{"compound": "GaN in the P63mc structure containing 6.1×10²⁰ tellurium impurities per cubic centimeter on 1.39% of the nitrogen lattice positions", "system": "neutral dopants in a periodic supercell, undoped r2SCAN lattice parameters, without SOC", "method": "LAK on r2SCAN geometries", "remark": "the same calculation in HSE06 missed its lab check", "Fermi energy referenced to the VBM [eV]": 3.554, "absorption-edge blueshift [eV]": 0.976, "optical effective mass of the conduction electrons [m0]": 0.378, "intraband plasma frequency [eV]": 1.49}
{"compound": "WC", "space_group": "P-6m2", "system": "randomly distributed substitutional O on C sites, 11.8 defects per 100 lattice sites, i.e. 24% of the C sublattice", "method": "r2SCAN on PBEsol geometries", "approximate W share of the projected DOS at the Fermi level [%]": 93, "approximate C share of the projected DOS at the Fermi level [%]": 2, "approximate O share of the projected DOS at the Fermi level [%]": 5}